Task: estimate the harmonic transition-state theory on RPBE//rev-vdW-DF2 result for BH2OC(CH3)(CHC(CH3)(O))* → BH2* + acac* on Ru(10-11) (acac: acetylacetonate).
Answer: log10 of the forward rate constant in s⁻¹ (200 °C) 3.1, log10 of the forward rate constant in s⁻¹ (300 °C) 4.8, log10 of the forward rate constant in s⁻¹ (400 °C) 6.0, log10 of the backward rate constant in s⁻¹ (300 °C, per site at unit coverages) 2.5 and log10 of the reaction probability per collision from the gas (300 °C) -5.9

Q: What does HSE06 at r2SCAN's lattice give for C-site P adjacent to interstitial N in 4H-silicon carbide in P6_3mc (4H polytype, charge 0, C1 symmetry)?
A: The bond length N-C (at the defect) is 1.421 Å.

Task: estimate the ωB97M-V//ωB97X-D3(BJ) result for the gas-phase dissociation AlCl2(OiPr) → AlCl2 + OiPr (remark: not checked against measurements).
Answer: bond dissociation energy at 0 K 4.94 eV

Q: What does rev-vdW-DF2 give for Rh(acac)(CO) adsorbed on Si-terminated MnP-type RhSi(011) (axes b < a < c) (acac: acetylacetonate)?
A: The net Bader charge on the adsorbate is -1.02 e, the work function change on adsorption (one adsorbate per 1.58 nm²) is -0.54 eV and the highest harmonic wavenumber of the adsorbate is 3110 cm-1.

Task: estimate the scalar-relativistic MP2 result for a pair of neutral S and Co atoms in vacuum (lowest electronic state found, spin-unrestricted) (remark: unlike r2SCAN's).
Answer: net number of unpaired spins (1.3 Å apart) 1, net number of unpaired spins (1.4 Å apart) 1, net number of unpaired spins (1.5 Å apart) 1 and net number of unpaired spins (1.6 Å apart) 1

Task: estimate the PBEsol + Landauer transport result for Mo substituting for Al at the Σ5 (210)[001] symmetric tilt grain boundary in L12 Al3Sc (0.89 solute atoms per nm²) (remark: the same calculation in r2SCAN missed its lab check on pure metals' clean boundaries; may not be converged).
Answer: specific resistance added to the clean boundary's 0.58 fΩ m², specific resistance 2.06 fΩ m², mean electron reflection probability 54.4 % and Landauer conductance per area 0.2640 ×10¹⁵ S/m²

Task: estimate the optB88-vdW//r2SCAN+rVV10 result for MoCl5 adsorbed on a full inhibitor layer of butylphosphonic acid (bound by BuPO3H2 → PC4H10O3* + ½ H2; 5.9 per nm²), less one molecule per cell, on pristine Mo(110) (1.54 nm² cell) (remark: not checked against measurements; the adsorbed precursor is ionized, so this holds only at about one per cell; the reference layer relaxed to a lower form).
Answer: molecular adsorption energy (negative if bound) -2.13 eV

Q: What does HSE06-D3(BJ)//r2SCAN+rVV10 give for the reaction Hf(NMe2)4 → Hf(NMe2)3* + NMe2* (dissociative adsorption) on HfO2 (amorphous, bare surface) (1.19 nm² cell) (remark: one patch of a glass that a learned potential made)?
A: The theoretical gap of the thin slab with its surface states (before the step) is 5.28 eV, the highest occupied level of the slab (before the step, relative to vacuum) is -7.80 eV, the lowest unoccupied level of the slab (before the step, relative to vacuum) is -2.52 eV and the theoretical gap of the thin slab with its surface states (with the products adsorbed) is 3.75 eV.

Q: What does PBEsol give for the (3 -1 1) facet of ruthenium aluminide in Pm-3m (unreconstructed, vicinal to Al-ended (100), second lowest-energy edge termination in PBEsol at midway chemical potentials, whose least coordinated atom is Al with 4 neighbours, with 1 more Al atom per period than the crystal and its terraces would have) (remark: not checked against measurements)?
A: The work function is 3.95 eV.

Task: estimate the r2SCAN+rVV10 result for interstitial Se inside the layer in free-standing monolayer 2H-MoSe2 (remark: the same atoms are lower as another defect; such values missed their lab check).
Answer: transition level above valence band (+2/+1) -0.28 eV, transition level below conduction band (+2/+1) 1.85 eV, transition level relative to the vacuum level (+2/+1) -5.86 eV, transition level above valence band (+1/0) 0.54 eV, transition level below conduction band (+1/0) 1.04 eV and transition level relative to the vacuum level (+1/0) -5.04 eV

Q: What does HSE06 on r2SCAN+rVV10 geometries give for 6.25 cat.% Al + 3.12 cat.% Ge co-doped tetragonal ZrO2 (P42/nmc) with compensating O vacancies on 1.56% of O sites (stress-free, one quasi-random Zr29Al2GeO63 cell) (remark: the same calculation in r2SCAN+rVV10 missed its lab check; the polar phase is strongly distorted)?
A: The energy relative to the polar Pca21 phase is -22.4 meV per formula unit.

Q: What does r2SCAN+rVV10 give for MoO2Cl2 adsorbed on a full inhibitor layer of butanethiol (bound by BuSH + OH* → C4H9S* + H2O; 5.2 per nm²) on a-InGaZnO4 slab with 6.9 surface OH per nm² (1.16 nm² cell) (remark: one patch of a glass that a learned potential made; the slab has a lower form)?
A: The shortest distance from the molecule's O to an inhibitor's H is 2.53 Å, the height of the precursor's Mo above the undisturbed layer's top heavy atom is 0.6 Å and the net Bader charge of the adsorbed molecule is -0.01 e.

Q: What does r2SCAN on r2SCAN+rVV10 geometries give for one He atom in phosphosilicate glass (PSG) with P:Si = 1:8 (Si32P4O74 model) (at one cell's bottleneck, in a ring of 5 Si, 1 P and 6 O atoms, centred 2.12 Å from the nearest atom of the undisturbed glass, closest contact He to O 2.33 Å) (remark: not checked against measurements; the glass is a bond-switching model)?
A: The barrier to permeation (highest point of the easiest path through the glass, relative to the free gas) is 0.35 eV and the barrier to diffusion (highest point of the easiest path through the glass, relative to the lowest site) is 0.34 eV.

Task: estimate the optB88-vdW//r2SCAN+rVV10 result for the reaction O-[C2H6ClSi]* + MoCl5 → O-MoCl4* + [C2H6ClSi]Cl at a full inhibitor layer of dichlorodimethylsilane (bound by SiMe2Cl2 + H* → SiC2H6Cl* + HCl; 3.6 per nm²), less one molecule per cell, on a-Al2O3 slab with 7.2 surface OH per nm² (1.11 nm² cell) (remark: not checked against measurements; one patch of a glass that a learned potential made; the slab has a lower form).
Answer: reaction energy (from the separated reactants to the adsorbed products) -0.89 eV

Q: What does scalar-relativistic r2SCAN give for a pair of neutral Sc and Ba atoms in vacuum (lowest electronic state found, classical scattering by the repulsive part of the potential, Sc striking Ba at rest, by laboratory energy) (remark: not checked against measurements)?
A: The nuclear stopping cross section (at 133 eV) is 241 eV Å², the nuclear stopping cross section (at 398 eV) is 434 eV Å², the nuclear stopping cross section (at 1327 eV) is 731 eV Å² and the nuclear stopping cross section (at 3982 eV) is 1120 eV Å².

Task: estimate the DD-r2SCAN result for Ga-site W in β-gallium(III) oxide (on the Ga site with 6 O neighbours at a mean 2.00 Å, net spin 2 μB at charge +1 and 3 μB at charge 0).
Answer: mass-weighted displacement ΔQ between the charge states (+1/0) 1.50 amu^½ Å and largest displacement of an atom between the charge states (+1/0) 0.11 Å

Task: estimate the scalar-relativistic ωB97M-V result for a pair of neutral Tc and I atoms in vacuum (lowest electronic state found, relative to the separate atoms) (remark: not checked against measurements).
Answer: interaction energy (1.4 Å apart) 51.62 eV, interaction energy (1.5 Å apart) 33.65 eV, interaction energy (1.6 Å apart) 21.38 eV, interaction energy (1.8 Å apart) 7.277 eV, interaction energy (2 Å apart) 0.976 eV and interaction energy (2.2 Å apart) -1.704 eV

Task: estimate the r2SCAN+rVV10 result for the reaction Ni* + PF3(g) → Ni(PF3)* at a top Ni atom (originally bonded to 5 Cl) on NiCl2(10-14) (1.44 nm² cell) (remark: not checked against measurements).
Answer: reaction energy of the ligand's uptake -0.83 eV

Task: estimate the vdW-DF2 result for MgCp2 adsorbed on θ-TaN(0001), with a full layer of NH in the places of the next N (coverage 1.12 per nm², intact) (remark: not checked against measurements; an idealized termination).
Answer: adsorption energy (negative if bound) -0.50 eV

Q: What does ωB97X-D3(BJ) give for gaseous Bi(SH) (name: (sulfanyl)bismuth)?
A: The harmonic wavenumber (mode 1 of 3 in ascending order) is 346 cm-1, the harmonic wavenumber (mode 2 of 3 in ascending order) is 650 cm-1 and the harmonic wavenumber (mode 3 of 3 in ascending order) is 2747 cm-1.

Q: What does r2SCAN+rVV10 give for the initially clean (100) surface of TiN after 8.4 N per nm² have each been replaced by 2 O (0.71 nm² cell) (remark: a rebuilt layer, which a real surface needn't reach)?
A: The mean Bader charge (added O bonded to 3 Ti) is -1.25 e and the mean O-Ti bond length (added O bonded to 3 Ti) is 1.979 Å.

Q: What does r2SCAN+rVV10 give for the band of the antisymmetric stretch of H bonded to Ge and Si (one mode per cell) at the reacting site after the step Ge2H6(g) → Ge2H5* + H* (at neighbouring atoms of two dimers in one row (bare Si and bare Si)) on clean Si(001)-2×1 (2.4 nm² cell) (remark: the product may have lower forms)?
A: The harmonic wavenumber is 1583 cm-1 and the harmonic wavenumber with D in place of H is 1122 cm-1.

Q: What does r2SCAN give for titanium disilicide in Fddd (C54 structure, axes b < a < c, in shear on (001) along [100], other stresses relaxed)?
A: The true shear stress (at 21% shear strain) is 15.6 GPa, the true shear stress (at 24.5% shear strain) is 16.3 GPa, the true shear stress (at 26.2% shear strain) is 15.9 GPa and the true shear stress (at 28% shear strain) is 15.1 GPa.

Q: What does HSE06 give for Al-site Ge in w-aluminum nitride (charge 0, spin 1/2, about Cs symmetry, nucleus: Ge with 4 N at 1.97 to 2.00 Å, part of the defect and with the most spin) (remark: this charge is never the stable one)?
A: The quadrupole coupling eQVzz/h of ⁷³Ge is 17.5 MHz, the field-gradient asymmetry η is 0.58, the net spin on the atom (in its Voronoi cell) is 0.274 electrons, the net s spin on the atom (in its PAW sphere) is 0.154 electrons, the net p spin on the atom (in its PAW sphere) is 0.033 electrons and the net d spin on the atom (in its PAW sphere) is 0.011 electrons.

Task: estimate the r2SCAN+rVV10//PBE0-D3(BJ) result for the gas-phase reaction CH3CH(CH3)NCCHNC(CH3)CH3 → CH3C(CH3)NCH + CH3CH(CH3)NC (remark: not checked against measurements).
Answer: reaction enthalpy at 298 K 197.8 kJ/mol

Task: estimate the HSE06 + Boltzmann transport with a constant mean free path result for Y2BiO2 in I4/mmm (r2SCAN structure) (remark: not checked against measurements).
Answer: transverse orbital magnetoresistance Δρ/ρ (averaged over three axes, with field times mean free path at 100 T nm) 0.50 %, transverse orbital magnetoresistance Δρ/ρ (averaged over three axes, with field times mean free path at 1000 T nm) 21 %, longitudinal orbital magnetoresistance Δρ/ρ (averaged over three axes, with field times mean free path at 100 T nm) 0.19 % and longitudinal orbital magnetoresistance Δρ/ρ (averaged over three axes, with field times mean free path at 1000 T nm) 5.2 %

Task: estimate the HSE06 result for interstitial F next to interstitial F in α-quartz SiO2 in P3221 (charge -1, spin 1/2, about C1 symmetry, nucleus: F with 1 Si at 1.70 Å, part of the defect, 2.46 Å from the atom with the most spin) (remark: this charge is never the stable one; HSE06, which gave the structure, may spread the hole too far).
Answer: net spin on the atom (in its Voronoi cell) -0.001 electrons

Task: estimate the r2SCAN with HSE06 band edges result for a substitutional In atom in cubic diamond (carbon) (in the growth that favours it most, with chemical potentials relative to the elements of 0 eV for In and 0.12 eV for C) (remark: not converged with the cell's size; not checked against measurements).
Answer: formation energy with Fermi level at valence band top (charge +1) 14.38 eV, formation energy with Fermi level at valence band top (charge 0) 15.35 eV, formation energy with Fermi level at valence band top (charge -1) 17.19 eV and formation energy with Fermi level in mid gap 14.54 eV

Q: What does r2SCAN+rVV10 give for Ir(111) slab, initially bare, with F surface coverage of 15.7 atoms per square nanometre (0.76 nm² cell)?
A: The mean Bader charge (added F bonded to 1 Ir) is -0.45 e and the mean F-Ir bond length (added F bonded to 1 Ir) is 1.872 Å.

Task: estimate the r2SCAN+rVV10 result for wurtzite Al0.83Sc0.17N doped with 8.33% Y on the cation sites (stress-free, one quasi-random Al36Sc8Y4N48 cell, single domain) (remark: not checked against measurements).
Answer: elastic constant C11 310 GPa, elastic constant C12 150 GPa, elastic constant C13 126 GPa, elastic constant C33 250 GPa and elastic constant C44 99 GPa

Task: estimate the PBE0-D3(BJ)//ωB97X-D3(BJ) result for the gas-phase dissociative ionization e⁻ + SnCl2(NHMe2) → SnCl(NHMe2)⁺ + Cl + 2 e⁻ (remark: not checked against measurements).
Answer: thermochemical threshold energy at 0 K 10.14 eV

Task: estimate the HISS result for near-interfacial oxygen vacancy in the GeO2/Ge(001) system (0.6 Å into the amorphous GeO2 from interface 1, total charge +1, reaction: among the atoms of Ge-H-Ge, a step that breaks Ge-H and forms Ge-Ge and O-H) (remark: one path at one site in one model; an end point may not be fully relaxed; may include a change elsewhere in the stack; the path dips below its end; the products have a lower arrangement; not checked against measurements).
Answer: reaction energy (final less initial state) 0.38 eV